First-principles data

When ordered AgGaSe0.5S1.5 (C2, no. 5) is calculated with rSCAN, the theoretical band gap is 1.30 eV.